Computed values

HSE06 + spin-orbit coupling predicts that electron carriers in beta-AgVO3 [Cm, no. 8] has a Seebeck coefficient at 600 K and a carrier concentration of 1e+18 cm⁻³ of -781 μV K⁻¹, a Seebeck coefficient at 600 K and a carrier concentration of 1e+19 cm⁻³ of -583 μV K⁻¹, a Seebeck coefficient at 600 K and a carrier concentration of 1e+20 cm⁻³ of -385 μV K⁻¹ and a Seebeck coefficient at 600 K and a carrier concentration of 1e+21 cm⁻³ of -191 μV K⁻¹.

r2SCAN + spin-orbit coupling predicts that mobile holes (h⁺) in γ-Zr(H2PO4)(PO4)·2H2O (remark: The holes are so heavy that they may hop rather than move in bands, which the calculation assumes) has a Seebeck coefficient at 600 K and a carrier concentration of 1e+18 cm⁻³ of 800 μV K⁻¹, a Seebeck coefficient at 600 K and a carrier concentration of 1e+19 cm⁻³ of 602 μV K⁻¹, a Seebeck coefficient at 600 K and a carrier concentration of 1e+20 cm⁻³ of 403 μV K⁻¹ and a Seebeck coefficient at 600 K and a carrier concentration of 1e+21 cm⁻³ of 208 μV K⁻¹.

HSE06 + spin-orbit coupling gives electrons in HfSnS3 [Pnma] a Seebeck coefficient at 600 K and a carrier concentration of 1e+18 cm⁻³ of -645 μV K⁻¹, a Seebeck coefficient at 600 K and a carrier concentration of 1e+19 cm⁻³ of -447 μV K⁻¹, a Seebeck coefficient at 600 K and a carrier concentration of 1e+20 cm⁻³ of -252 μV K⁻¹ and a Seebeck coefficient at 600 K and a carrier concentration of 1e+21 cm⁻³ of -73 μV K⁻¹.

r2SCAN + spin-orbit coupling predicts that holes in SrTe2F10 [C2/c] has a Seebeck coefficient at 600 K and a carrier concentration of 1e+18 cm⁻³ of 795 μV K⁻¹, a Seebeck coefficient at 600 K and a carrier concentration of 1e+19 cm⁻³ of 597 μV K⁻¹, a Seebeck coefficient at 600 K and a carrier concentration of 1e+20 cm⁻³ of 399 μV K⁻¹ and a Seebeck coefficient at 600 K and a carrier concentration of 1e+21 cm⁻³ of 204 μV K⁻¹.

r2SCAN + spin-orbit coupling predicts that holes in Cs2Pb(NO3)2Cl2 [I41/amd] has a Seebeck coefficient at 600 K and a carrier concentration of 1e+18 cm⁻³ of 532 μV K⁻¹, a Seebeck coefficient at 600 K and a carrier concentration of 1e+19 cm⁻³ of 334 μV K⁻¹ and a Seebeck coefficient at 600 K and a carrier concentration of 1e+20 cm⁻³ of 139 μV K⁻¹.

r2SCAN + spin-orbit coupling predicts that electron carriers in ZnHfF6 [Fm-3m, no. 225] has a Seebeck coefficient at 600 K and a carrier concentration of 1e+18 cm⁻³ of -515 μV K⁻¹, a Seebeck coefficient at 600 K and a carrier concentration of 1e+19 cm⁻³ of -319 μV K⁻¹, a Seebeck coefficient at 600 K and a carrier concentration of 1e+20 cm⁻³ of -141 μV K⁻¹ and a Seebeck coefficient at 600 K and a carrier concentration of 1e+21 cm⁻³ of -20 μV K⁻¹.

r2SCAN + spin-orbit coupling predicts that mobile holes (h⁺) in CuIn3Sb2Te2 [P-4m2, no. 115] (remark: The undoped crystal's own electrons and holes change the coefficient by 10 μV/K or more up to 10¹⁹ per cm³ at 300 K, up to 10¹⁹ at 600 K and up to 10²⁰ at 900 K, and the second set's often at heavier doping and lower temperature too. Those values, of which some even have their sign reversed, hang on the gap, and on giving electrons and holes the same relaxation time. r2SCAN usually makes a gap too narrow) has a Seebeck coefficient at 600 K and a carrier concentration of 1e+18 cm⁻³ of -60 μV K⁻¹, a Seebeck coefficient at 600 K and a carrier concentration of 1e+19 cm⁻³ of 127 μV K⁻¹, a Seebeck coefficient at 600 K and a carrier concentration of 1e+20 cm⁻³ of 155 μV K⁻¹ and a Seebeck coefficient at 600 K and a carrier concentration of 1e+21 cm⁻³ of 49 μV K⁻¹.

HSE06 + spin-orbit coupling gives mobile holes (h⁺) in anti-Ruddlesden–Popper Ba4As2O [I4/mmm, no. 139] a Seebeck coefficient at 600 K and a carrier concentration of 1e+18 cm⁻³ of 523 μV K⁻¹, a Seebeck coefficient at 600 K and a carrier concentration of 1e+19 cm⁻³ of 329 μV K⁻¹, a Seebeck coefficient at 600 K and a carrier concentration of 1e+20 cm⁻³ of 171 μV K⁻¹ and a Seebeck coefficient at 600 K and a carrier concentration of 1e+21 cm⁻³ of 101 μV K⁻¹.

r2SCAN + spin-orbit coupling gives electron carriers in BaErCuS3 [Cmcm, no. 63] a Seebeck coefficient at 600 K and a carrier concentration of 1e+18 cm⁻³ of -526 μV K⁻¹, a Seebeck coefficient at 600 K and a carrier concentration of 1e+19 cm⁻³ of -330 μV K⁻¹ and a Seebeck coefficient at 600 K and a carrier concentration of 1e+20 cm⁻³ of -149 μV K⁻¹.

HSE06 + spin-orbit coupling gives mobile holes (h⁺) in sillenite-type Bi12SiO20 a Seebeck coefficient at 600 K and a carrier concentration of 1e+18 cm⁻³ of 713 μV K⁻¹, a Seebeck coefficient at 600 K and a carrier concentration of 1e+19 cm⁻³ of 515 μV K⁻¹, a Seebeck coefficient at 600 K and a carrier concentration of 1e+20 cm⁻³ of 319 μV K⁻¹ and a Seebeck coefficient at 600 K and a carrier concentration of 1e+21 cm⁻³ of 139 μV K⁻¹.

HSE06 + spin-orbit coupling gives electrons in SrYCuTe2Se [Cmcm] a Seebeck coefficient at 600 K and a carrier concentration of 1e+18 cm⁻³ of -493 μV K⁻¹, a Seebeck coefficient at 600 K and a carrier concentration of 1e+19 cm⁻³ of -298 μV K⁻¹ and a Seebeck coefficient at 600 K and a carrier concentration of 1e+20 cm⁻³ of -124 μV K⁻¹.

r2SCAN + spin-orbit coupling gives mobile holes (h⁺) in Bi2PdO4 [P4/ncc, no. 130] (remark: The undoped crystal's own electrons and holes change the coefficient by 10 μV/K or more up to 10¹⁹ per cm³ at 300 K, up to 10²⁰ at 600 K and up to 10²⁰ at 900 K, and the second set's often at heavier doping and lower temperature too. Those values hang on the gap, and on giving electrons and holes the same relaxation time. r2SCAN usually makes a gap too narrow. HSE06 gives these bands a gap of 1.43 eV) a Seebeck coefficient at 600 K and a carrier concentration of 1e+18 cm⁻³ of 21 μV K⁻¹, a Seebeck coefficient at 600 K and a carrier concentration of 1e+19 cm⁻³ of 75 μV K⁻¹, a Seebeck coefficient at 600 K and a carrier concentration of 1e+20 cm⁻³ of 271 μV K⁻¹ and a Seebeck coefficient at 600 K and a carrier concentration of 1e+21 cm⁻³ of 114 μV K⁻¹.

HSE06 + spin-orbit coupling predicts that electron carriers in Sr3V2O8 [R-3m, no. 166] has a Seebeck coefficient at 600 K and a carrier concentration of 1e+18 cm⁻³ of -755 μV K⁻¹, a Seebeck coefficient at 600 K and a carrier concentration of 1e+19 cm⁻³ of -556 μV K⁻¹, a Seebeck coefficient at 600 K and a carrier concentration of 1e+20 cm⁻³ of -358 μV K⁻¹ and a Seebeck coefficient at 600 K and a carrier concentration of 1e+21 cm⁻³ of -165 μV K⁻¹.

r2SCAN + spin-orbit coupling gives electron carriers in MgAl2Te4 [I-4, no. 82] a Seebeck coefficient at 600 K and a carrier concentration of 1e+18 cm⁻³ of -632 μV K⁻¹, a Seebeck coefficient at 600 K and a carrier concentration of 1e+19 cm⁻³ of -435 μV K⁻¹, a Seebeck coefficient at 600 K and a carrier concentration of 1e+20 cm⁻³ of -246 μV K⁻¹ and a Seebeck coefficient at 600 K and a carrier concentration of 1e+21 cm⁻³ of -102 μV K⁻¹.

r2SCAN + spin-orbit coupling gives mobile holes (h⁺) in InCl [Cmcm, no. 63] a Seebeck coefficient at 600 K and a carrier concentration of 1e+18 cm⁻³ of 546 μV K⁻¹, a Seebeck coefficient at 600 K and a carrier concentration of 1e+19 cm⁻³ of 348 μV K⁻¹, a Seebeck coefficient at 600 K and a carrier concentration of 1e+20 cm⁻³ of 160 μV K⁻¹ and a Seebeck coefficient at 600 K and a carrier concentration of 1e+21 cm⁻³ of 28 μV K⁻¹.

hybrid DFT (HSE06) gives electron carriers in RbTbS2 [R-3m, no. 166] a Seebeck coefficient at 600 K and a carrier concentration of 1e+18 cm⁻³ of -618 μV K⁻¹, a Seebeck coefficient at 600 K and a carrier concentration of 1e+19 cm⁻³ of -420 μV K⁻¹, a Seebeck coefficient at 600 K and a carrier concentration of 1e+20 cm⁻³ of -229 μV K⁻¹ and a Seebeck coefficient at 600 K and a carrier concentration of 1e+21 cm⁻³ of -79 μV K⁻¹.

r2SCAN + spin-orbit coupling gives mobile holes (h⁺) in Sr2GaGeP [P21/m, no. 11] (remark: The undoped crystal's own electrons and holes change the coefficient by 10 μV/K or more up to 10¹⁸ per cm³ at 300 K, up to 10¹⁹ at 600 K and up to 10²⁰ at 900 K, and the second set's often at heavier doping and lower temperature too. Those values hang on the gap, and on giving electrons and holes the same relaxation time. r2SCAN usually makes a gap too narrow. HSE06 gives these bands a gap of 0.39 eV) a Seebeck coefficient at 600 K and a carrier concentration of 1e+18 cm⁻³ of 63 μV K⁻¹, a Seebeck coefficient at 600 K and a carrier concentration of 1e+19 cm⁻³ of 114 μV K⁻¹ and a Seebeck coefficient at 600 K and a carrier concentration of 1e+20 cm⁻³ of 114 μV K⁻¹.

HSE06 + spin-orbit coupling gives electron carriers in CsCl-type BaS a Seebeck coefficient at 600 K and a carrier concentration of 1e+18 cm⁻³ of -557 μV K⁻¹, a Seebeck coefficient at 600 K and a carrier concentration of 1e+19 cm⁻³ of -360 μV K⁻¹, a Seebeck coefficient at 600 K and a carrier concentration of 1e+20 cm⁻³ of -175 μV K⁻¹ and a Seebeck coefficient at 600 K and a carrier concentration of 1e+21 cm⁻³ of -53 μV K⁻¹.

HSE06 + spin-orbit coupling predicts that electron carriers in GaTaF6 [Fm-3m, no. 225] (remark: The electrons are so heavy that they may hop rather than move in bands, which the calculation assumes) has a Seebeck coefficient at 600 K and a carrier concentration of 1e+18 cm⁻³ of -811 μV K⁻¹, a Seebeck coefficient at 600 K and a carrier concentration of 1e+19 cm⁻³ of -613 μV K⁻¹, a Seebeck coefficient at 600 K and a carrier concentration of 1e+20 cm⁻³ of -414 μV K⁻¹ and a Seebeck coefficient at 600 K and a carrier concentration of 1e+21 cm⁻³ of -214 μV K⁻¹.

HSE06 + spin-orbit coupling predicts that mobile holes (h⁺) in NbPtGa [F-43m, no. 216] has a Seebeck coefficient at 600 K and a carrier concentration of 1e+18 cm⁻³ of 587 μV K⁻¹, a Seebeck coefficient at 600 K and a carrier concentration of 1e+19 cm⁻³ of 394 μV K⁻¹, a Seebeck coefficient at 600 K and a carrier concentration of 1e+20 cm⁻³ of 228 μV K⁻¹ and a Seebeck coefficient at 600 K and a carrier concentration of 1e+21 cm⁻³ of 100 μV K⁻¹.

r2SCAN + spin-orbit coupling predicts that electrons in Zn3Ti2O7 [Cmc21] has a Seebeck coefficient at 600 K and a carrier concentration of 1e+18 cm⁻³ of -813 μV K⁻¹, a Seebeck coefficient at 600 K and a carrier concentration of 1e+19 cm⁻³ of -615 μV K⁻¹, a Seebeck coefficient at 600 K and a carrier concentration of 1e+20 cm⁻³ of -417 μV K⁻¹ and a Seebeck coefficient at 600 K and a carrier concentration of 1e+21 cm⁻³ of -229 μV K⁻¹.

r2SCAN + spin-orbit coupling gives holes in LaBiO3 [R-3] a Seebeck coefficient at 600 K and a carrier concentration of 1e+18 cm⁻³ of 746 μV K⁻¹, a Seebeck coefficient at 600 K and a carrier concentration of 1e+19 cm⁻³ of 547 μV K⁻¹, a Seebeck coefficient at 600 K and a carrier concentration of 1e+20 cm⁻³ of 350 μV K⁻¹ and a Seebeck coefficient at 600 K and a carrier concentration of 1e+21 cm⁻³ of 161 μV K⁻¹.

HSE06 + spin-orbit coupling predicts that mobile holes (h⁺) in GeSe [R-3m, no. 166] has a Seebeck coefficient at 600 K and a carrier concentration of 1e+18 cm⁻³ of -97 μV K⁻¹, a Seebeck coefficient at 600 K and a carrier concentration of 1e+19 cm⁻³ of 18 μV K⁻¹ and a Seebeck coefficient at 600 K and a carrier concentration of 1e+20 cm⁻³ of 129 μV K⁻¹.

r2SCAN + spin-orbit coupling predicts that mobile holes (h⁺) in NaHoSe2 [R-3m, no. 166] has a Seebeck coefficient at 600 K and a carrier concentration of 1e+18 cm⁻³ of 587 μV K⁻¹, a Seebeck coefficient at 600 K and a carrier concentration of 1e+19 cm⁻³ of 391 μV K⁻¹, a Seebeck coefficient at 600 K and a carrier concentration of 1e+20 cm⁻³ of 215 μV K⁻¹ and a Seebeck coefficient at 600 K and a carrier concentration of 1e+21 cm⁻³ of 86 μV K⁻¹.

HSE06 + spin-orbit coupling predicts that electrons in alpha-Bi2O3 [P21/c] has a Seebeck coefficient at 600 K and a carrier concentration of 1e+18 cm⁻³ of -647 μV K⁻¹, a Seebeck coefficient at 600 K and a carrier concentration of 1e+19 cm⁻³ of -449 μV K⁻¹, a Seebeck coefficient at 600 K and a carrier concentration of 1e+20 cm⁻³ of -260 μV K⁻¹ and a Seebeck coefficient at 600 K and a carrier concentration of 1e+21 cm⁻³ of -100 μV K⁻¹.

hybrid DFT (HSE06) predicts that electron carriers in Li3PrBi2 [P-3m1, no. 164] has a Seebeck coefficient at 600 K and a carrier concentration of 1e+18 cm⁻³ of -8 μV K⁻¹, a Seebeck coefficient at 600 K and a carrier concentration of 1e+19 cm⁻³ of -29 μV K⁻¹, a Seebeck coefficient at 600 K and a carrier concentration of 1e+20 cm⁻³ of -129 μV K⁻¹ and a Seebeck coefficient at 600 K and a carrier concentration of 1e+21 cm⁻³ of -80 μV K⁻¹.

HSE06 + spin-orbit coupling predicts that holes in Cu2BeGeS4 [I-42m] has a Seebeck coefficient at 600 K and a carrier concentration of 1e+18 cm⁻³ of 632 μV K⁻¹, a Seebeck coefficient at 600 K and a carrier concentration of 1e+19 cm⁻³ of 435 μV K⁻¹, a Seebeck coefficient at 600 K and a carrier concentration of 1e+20 cm⁻³ of 244 μV K⁻¹ and a Seebeck coefficient at 600 K and a carrier concentration of 1e+21 cm⁻³ of 102 μV K⁻¹.

r2SCAN + spin-orbit coupling predicts that holes in RuSe2 [Pa-3] (remark: The undoped crystal's own electrons and holes change the coefficient by 10 μV/K or more up to 10¹⁹ per cm³ at 600 K and up to 10²⁰ at 900 K, and the second set's often at heavier doping and lower temperature too. Those values, of which some even have their sign reversed, hang on the gap, and on giving electrons and holes the same relaxation time. r2SCAN usually makes a gap too narrow. HSE06 gives these bands a gap of 1.24 eV) has a Seebeck coefficient at 600 K and a carrier concentration of 1e+18 cm⁻³ of -236 μV K⁻¹, a Seebeck coefficient at 600 K and a carrier concentration of 1e+19 cm⁻³ of 458 μV K⁻¹, a Seebeck coefficient at 600 K and a carrier concentration of 1e+20 cm⁻³ of 463 μV K⁻¹ and a Seebeck coefficient at 600 K and a carrier concentration of 1e+21 cm⁻³ of 272 μV K⁻¹.

r2SCAN + spin-orbit coupling gives holes in InGa7O12 [P-1] a Seebeck coefficient at 600 K and a carrier concentration of 1e+18 cm⁻³ of 806 μV K⁻¹, a Seebeck coefficient at 600 K and a carrier concentration of 1e+19 cm⁻³ of 608 μV K⁻¹, a Seebeck coefficient at 600 K and a carrier concentration of 1e+20 cm⁻³ of 410 μV K⁻¹ and a Seebeck coefficient at 600 K and a carrier concentration of 1e+21 cm⁻³ of 212 μV K⁻¹.

r2SCAN + spin-orbit coupling gives electron carriers in hexagonal GeSb2Te4 [R-3m, no. 166] (remark: The undoped crystal's own electrons and holes change the coefficient by 10 μV/K or more up to 10¹⁸ per cm³ at 300 K, up to 10¹⁹ at 600 K and up to 10²⁰ at 900 K, and the second set's often at heavier doping and lower temperature too. Those values, of which some even have their sign reversed, hang on the gap, and on giving electrons and holes the same relaxation time. r2SCAN usually makes a gap too narrow. HSE06 gives these bands a gap of 0.21 eV) a Seebeck coefficient at 600 K and a carrier concentration of 1e+18 cm⁻³ of 28 μV K⁻¹, a Seebeck coefficient at 600 K and a carrier concentration of 1e+19 cm⁻³ of -135 μV K⁻¹, a Seebeck coefficient at 600 K and a carrier concentration of 1e+20 cm⁻³ of -141 μV K⁻¹ and a Seebeck coefficient at 600 K and a carrier concentration of 1e+21 cm⁻³ of -106 μV K⁻¹.

r2SCAN + spin-orbit coupling gives electron carriers in Cu2MgSiSe3S [Cm, no. 8] a Seebeck coefficient at 600 K and a carrier concentration of 1e+18 cm⁻³ of -378 μV K⁻¹, a Seebeck coefficient at 600 K and a carrier concentration of 1e+19 cm⁻³ of -192 μV K⁻¹ and a Seebeck coefficient at 600 K and a carrier concentration of 1e+20 cm⁻³ of -74 μV K⁻¹.

HSE06 + spin-orbit coupling gives electron carriers in MgB2C2 [Cmce, no. 64] a Seebeck coefficient at 600 K and a carrier concentration of 1e+18 cm⁻³ of -660 μV K⁻¹, a Seebeck coefficient at 600 K and a carrier concentration of 1e+19 cm⁻³ of -462 μV K⁻¹, a Seebeck coefficient at 600 K and a carrier concentration of 1e+20 cm⁻³ of -273 μV K⁻¹ and a Seebeck coefficient at 600 K and a carrier concentration of 1e+21 cm⁻³ of -124 μV K⁻¹.